DFT results

When Ti2MnFe9N3 (P-3m1) is calculated with PBEsol, the heat of formation is -0.31 eV atom⁻¹.
When a free-standing 2D crystal of GeBi2S2Te2 (R3m) (1L) is calculated with rev-vdW-DF2, the heat of formation is -0.25 eV atom⁻¹.